| Formula | Space group | Functional | Remark | Result |
|---|---|---|---|---|
| Mo3Ti3Si2B | P-62m, no. 189 | r2SCAN meta-GGA | - | calculated band gap 0.0 eV |
| barium erbium cobalt oxide BaEr2CoO5 | Immm, no. 71 | r2SCAN+U | 4f moments left out | site magnetic moment (max.) 2.44 μB; μ_0M_s 0.00 T; energy by which FM order is favored over the best competing order -62 meV per magnetic atom |
| Be5Se3S2 | Cmc21 | r2SCAN meta-GGA | - | r2SCAN electronic dielectric constant 5.37 |
| BaY2MgO5 | Immm | r2SCAN meta-GGA | - | D_calc 5.63 g/cc; decomposition energy ΔE_d (compound minus competing phases) 21 meV per atom; cohesive energy of the solid 6.34 eV per atom |